Calculated properties

a mean-field microkinetic model on rev-vdW-DF2 (worse than guessing on published processes) gives Rh thermal ALD on Rh(211) with Rh(CH2CHCH2)3 as the precursor and NH3 as the co-reactant (doses: 10 Pa for 2 s then 100 Pa for 10 s, with 5 s purges) (remark: this model missed its lab check; every site acts as a step edge in the model; the precursor already loosens a ligand as it lands; the model has no sink for the precursor's carbon, so any that stays limits growth; no growth of Rh, with solid C favoured; that may be false, as this functional puts deposition too far uphill) a net areal density of Rh atoms added per cycle at 100 °C of 0.00 atoms/nm².